With SevenNet-l3i5 (machine-learned potential), we obtain for a neutral P vacancy (next to 6 Hf and 3 Ru) in HfRuP in P31m (27-atom cell, from the pure elements) a formation energy of 3.18 eV.

With DFT (PBE), we obtain for a rutile-type chromium(IV) oxide(100) slab (d_slab = 8.8 Å) a magnetic moment of 0.67 μB/atom.

Calculations on Na2NbO6Ta in R3 with MACE-MPA-0+D3(BJ) (machine-learned potential) yield a c44 of 55.52 GPa, a maximum zone-centre vibrational frequency of the computational cell of 924.0 1/cm, a Poisson's ratio (Voigt–Reuss–Hill average) of 0.281, a polycrystalline P-wave velocity of 6.093 km s⁻¹, a speed of sound (shear waves, polycrystal) of 3.365 km s⁻¹ and a θD from elastic constants of 486.2 K.

Calculations on a (001) film of WNbSi4 (about 12 Å thick) with WC yield a density of states within about 0.2 eV of the Fermi energy of 0.429 states/eV per atom.